First-principles data

Sc2BiSbSe4Te2, two-dimensional crystal, both in-plane lattice constants changed by +1%
functional: PBEsol
direction-averaged hole mass mh (harmonic mean): 0.396 m_0
strain-induced change in total energy: 1.441 meV atom⁻¹
avg. in-plane σ2D (tension > 0): 0.864 N/m

CaHfTa2O8 (P2)
functional: PBE
direction-averaged hole mass mh (harmonic mean): 2.480 m_0

magnesium zinc selenide (MgZnSe2) (Cm, monoclinic), +2.4% uniaxial deformation along [001], cell otherwise fixed
functional: PBE
direction-averaged hole mass mh (harmonic mean): 0.370 m_0
strain-induced change in total energy: 3.616 meV atom⁻¹
uniaxial stress (+ tensile, − compressive): 1.804 GPa

lithium nickel fluoride (LiNiF4) (Cmmm, orthorhombic)
functional: r²SCAN
remark: doubtful
direction-averaged hole mass mh (harmonic mean): 3.374 m_0

InB7N8 (Cmm2, orthorhombic), external pressure of 2 GPa
functional: rev-vdW-DF2
remark: doubtful
direction-averaged hole mass mh (harmonic mean): 0.704 m_0

indium aluminum nitride (InAlN2) (P3m1, trigonal)
functional: PBEsol
direction-averaged hole mass mh (harmonic mean): 0.470 m_0
VRH shear modulus G: 73.24 GPa
modulus of elasticity (Hill average): 190.9 GPa
elastic modulus C11: 260.9 GPa
elastic modulus C12: 109.4 GPa

H2ZrTeO6 (R-3), at 4 GPa
functional: GLLB-SC
remark: doubtful
direction-averaged hole mass mh (harmonic mean): 1.399 m_0

TiO2(B), ε_[010] = -3%, uniaxial
functional: PBEsol
remark: doubtful
direction-averaged hole mass mh (harmonic mean): 2.890 m_0
measured: unstrained TiO2 (anatase, I41/amd): hole mass = 0.8 m_e